First-principles data

With vdW-DF2, we obtain for H2S adsorbed on bare WC(0001), ending in W (coverage 1.14 per nm², intact) (remark: the same calculation in r2SCAN+rVV10 missed its lab check; at best metastable, as a reacted form is lower in r2SCAN+rVV10) an adsorption energy (negative if bound) of -0.52 eV. Calculations on non-defect Hf-O bond near the interface of a-In$_2$O$_3$ covered by a-HfO$_2$ (2.0 Å into the amorphous HfO2 from interface 1, total charge 0, reaction: Hf-O + H2 → Hf-H + H-O) with HISS (remark: one path at one site in one model; an end point may not be fully relaxed; more than one step, with one saddle converged; not checked against measurements) yield a forward barrier of 1.09 eV. Calculations on a pair made of Al substituting for Si and B substituting for Si in low quartz (SiO$_2$) (charge -1, spin 1/2, about C1 symmetry, nucleus: Si with 4 O at 1.59 to 1.63 Å, 3.24 Å from the atom with the most spin) with r2SCAN on HSE06 geometries (remark: HSE06, which gave the structure, may spread the hole too far) yield a net spin on the atom (in its Voronoi cell) of -0.001 electrons. With RPBE//rev-vdW-DF2, we obtain for the reaction Al(CH3)3* + RhCl(CO)2* → Al(CH3)3Cl* + Rh(CO)2* on Al/Rh-terminated RhAl(110) (remark: this method puts whole depositions too far uphill; a pose with a barely broken bond is lower) a reaction energy (each species adsorbed separately) of -0.18 eV.